We ran HSE12 on the CdIn₄P₄Se(11-20) surface (space group R3m, rhombohedral) (6.3 Å thick) and found that its calculated VBM–CBM gap is 1.58 eV.
When palladium-site platinum (PtPd) in PdTl₂ (space group I4/mcm, tetragonal) (1 out of 8) is calculated with r²SCAN, the substitution energy E_sub is 0.19 eV.
When Co₂La₂O₅ (space group C2/c, monoclinic) is calculated with GGA-PBEsol, the magnetic moment per atom is 0.35 μB/atom.
We ran HSE on the (100) surface of Pd5In2Ge (space group Pbam) (11.2 Å film) and found that its electron work function is 4.40 eV.
When neutral antisite cobalt on the germanium sublattice (CoGe) in CoFe₁₂Ge₃ (space group Pm-3m, cubic) (supercell of 32 atoms) is calculated with GGA-PBEsol, the avg. 1NN radial relaxation around the defect (+ outward, − inward) is -0.031 angstrom and the greatest distance moved by any host atom is 0.056 angstrom.
We ran GGA-PBEsol on cobalt-site aluminum (AlCo) in CoTi (space group Pm-3m, cubic) (1 out of 16) and found that its DOS within ~0.4 eV of EF is 1.120 states/eV per atom, its near-EF spin polarization is 10.80 %, its net magnetic moment of the simulation cell (spin only) is 11.44 Bohr magnetons and its largest single-site spin moment (m_max) is 0.893 Bohr magnetons.
When neutral antisite phosphorus on the arsenic sublattice (PAs) in AsGaIn₂P₂ (space group Cm, monoclinic) (supercell size: 36 atoms, reference: pure elements) is calculated with r²SCAN, the formation energy is -0.03 eV.
We ran r²SCAN on a (100)-oriented film of CoIr₂Ni (t ≈ 7 Å, outermost Co atoms replaced with Ru) and found that its magnetic moment per atom is 0.71 μB/atom.
We ran HSE on neutral antisite zinc on the germanium sublattice (ZnGe) in Ge₂PdY₃Zn₃ (space group P31m, trigonal) (supercell size: 54 atoms, reference: pure elements) (remark: doubtful: it includes the strain energy of another functional's geometry) and found that its formation energy is 1.55 eV.
We ran WC on Ca2MgS3 (space group Immm) and found that its harmonic average of the effective mass of holes over crystal directions is 0.487 m_0, its G_VRH is 43.94 GPa, its E_Hill is 107.6 GPa, its Poisson's ratio from the Hill-averaged bulk and shear moduli is 0.224 and its vL (polycrystal) is 6.825 km/s.
When chlorine-site tellurium (TeCl) in Br₂Cl₄GeRb₂ (space group I4/mmm, tetragonal) (1 out of 16) is calculated with r²SCAN, the substitution energy E_sub is 2.76 eV.
We ran vdW-DF-cx on the AgCu(11-20) surface (space group R-3m, rhombohedral) (5.5 Å thick) and found that its DOS within ~0.2 eV of EF is 0.340 states/eV per atom.
We ran HSE on the Co₅Fe₂Ge(1 0 0) surface (space group Pbam, orthorhombic) (9.7 Å thick) and found that its magnetic moment per atom is 1.90 μB/atom.
We ran r²SCAN on a (11-20)-oriented film of OZr₃ (t ≈ 11 Å, outermost Zr atoms replaced with Hf) and found that its calculated VBM–CBM gap is 0.00 eV.
We ran r2SCAN+rVV10 on the CoLaPdSb₂(1 1 0) surface (space group P4/nmm, tetragonal) (6.8 Å thick) and found that its E_surf is 1.25 J/m2.
We ran r²SCAN on N₃NbTa₂ (space group P6₃/mmc, hexagonal) and found that its lattice parameter along the a axis is 2.911 angstrom and its lattice parameter c is 17.62 angstrom.
When a (101) film of Pd2AgCu3 (about 8 Å thick ({310} on the underlying cubic axes), with Li for the outermost Cu) is calculated with HSE, the calculated VBM–CBM gap is 0.00 eV.
When BaCoO₈Sr₃Ti (space group Amm2, orthorhombic) is calculated with GGA-PBEsol, the near-EF spin polarization is -67.53 %, the largest single-site spin moment (m_max) is 0.684 Bohr magnetons and the energy relative to the composition-weighted average of Sr₄TiCoO₈ and Ba₄TiCoO₈ in their Cmmm forms is 6.541 meV atom⁻¹.
When a neutral Cu interstitial in Ta2W2SSe7 (space group Pm) (24-atom cell, from the pure elements) is calculated with BEEF-vdW (remark: doubtful: it includes the strain energy of another functional's geometry), the formation energy is 0.19 eV.
We ran HSE on the AgY₃Zn₂(1 0 1) surface (space group P4/mmm, tetragonal) (10.1 Å thick) (remark: doubtful: it includes the strain energy of another functional's geometry) and found that its E_surf is 1.34 J/m2.
When hafnium-site niobium (NbHf) (site 1 of 2) in Hf₂O₈TiW (space group Pm, monoclinic) (1 out of 4) is calculated with vdW-DF-C09, the DOS within ~0.4 eV of EF is 0.454 states/eV per atom, the near-EF spin polarization is 11.07 %, the net magnetic moment of the simulation cell (spin only) is 1.025 Bohr magnetons and the largest single-site spin moment (m_max) is 0.467 Bohr magnetons.
When Zr substituting for Sn in L12 Ni3Sn (space group Pm-3m) (1 in 8) is calculated with r2SCAN+SOC, the substitution energy E_sub is -1.09 eV.
When a sheet of VSnS2Se2 (space group P2/m) (1 layer) is calculated with rev-vdW-DF2, the calculated VBM–CBM gap is 0.00 eV.
When the Ag₅Cu(0 1 0) surface (space group Cm, monoclinic) (5.6 Å thick) is calculated with GGA-PBEsol (remark: doubtful), the DOS within ~0.2 eV of EF is 0.364 states/eV per atom.
We ran MACE-MPA-0 (machine-learned potential) on Co₈Nb₃Ta₅ (space group Cm, monoclinic) and found that its polycrystalline transverse sound velocity is 2.243 km/s and its Debye temperature from elastic wave velocities is 310.2 K.
We ran PET-OMat-S (machine-learned potential) on B₄FeTa (space group P6/mmm, hexagonal) (remark: without LO-TO splitting) and found that its highest-frequency Γ mode without LO–TO splitting is 788 cm-1.
We ran BEEF-vdW on copper-site aluminum (AlCu) (next to 6 Co and 6 Cu) in AgCo₂Cu₂ (space group R3m, rhombohedral) (1 out of 14) and found that its DOS within ~0.4 eV of EF is 0.848 states/eV per atom, its near-EF spin polarization is -63.44 % and its largest single-site spin moment (m_max) is 1.704 Bohr magnetons.
When the (110) surface of VIrAl2 (space group Fm-3m) (4.3 Å film) is calculated with GGA-PBEsol, the DOS within ~0.2 eV of EF is 1.058 states/eV per atom, the near-EF spin polarization is 14.25 %, the largest single-site spin moment (m_max) is 1.314 Bohr magnetons, the E_MCA (positive: easy axis, negative: easy plane) is 0.182 meV atom⁻¹, the MCA energy per film area (positive: easy axis, negative: easy plane) is 0.901 mJ/m² and the orbital magnetic moment of the most magnetic element is 0.021 Bohr magnetons.
We ran HSE on AlGe₂MgY (space group P3m1, trigonal) and found that its DOS within ~0.2 eV of EF is 0.107 states/eV per atom.
We ran GAM on the Cr₅Mn(1 1 0) surface (space group C2/m, monoclinic) (10.6 Å thick) (remark: doubtful: it includes the strain energy of another functional's geometry) and found that its E_surf is 4.20 J/m2.
We ran WC on sulfur-site bismuth (BiS) (site 2 of 3) in Cd₃S₃Te₄Zn₄ (space group R3m, rhombohedral) (1 out of 9) (remark: doubtful) and found that its net magnetic moment of the simulation cell (spin only) is 0.002 Bohr magnetons and its largest single-site spin moment (m_max) is 0.001 Bohr magnetons.
We ran GGA-PBEsol on Ca₂Ir₃Nb₄Pt (space group Amm2, orthorhombic) and found that its D_calc is 9.969 g/cc, its mean nearest-neighbour (NN) spacing is 2.721 angstrom, its lattice parameter along the a axis is 6.291 angstrom, its unit-cell edge length b is 6.284 angstrom, its lattice parameter c is 10.31 angstrom and its mean nearest-neighbour (NN) distance of iridium for a coordination number of 5 is 2.561 angstrom.